| Crystal | Symmetry | Theory | Result |
|---|---|---|---|
| Ag14AuAs | Amm2 | DFT-r2SCAN | states at Fermi level with spin-orbit coupling 0.29 per eV per atom |
| Hf2Ti3C4 | C2/m | DFT-r2SCAN | states at Fermi level with spin-orbit coupling 0.26 per eV per atom; cohesive energy with spin-orbit coupling 7.21 eV/atom |
| Pt12In3Sb | P4/mmm | DFT-r2SCAN | states at Fermi level with spin-orbit coupling 0.44 per eV per atom |
| Y2AuTe | Cmcm | r2SCAN+rVV10 | states at Fermi level with spin-orbit coupling 0.47 per eV per atom |
| Zr3Bi | P4/mmm | DFT-r2SCAN | states at Fermi level with spin-orbit coupling 0.97 per eV per atom |
| EuPdSn | Pnma | DFT-r2SCAN | states at Fermi level with spin-orbit coupling 1.00 per eV per atom |
| AuSbTe4 | C2/m | r2SCAN+rVV10 | states at Fermi level with spin-orbit coupling 0.31 per eV per atom |
| TaNb2VTe8 | R3m | r2SCAN+rVV10 | states at Fermi level with spin-orbit coupling 0.45 per eV per atom |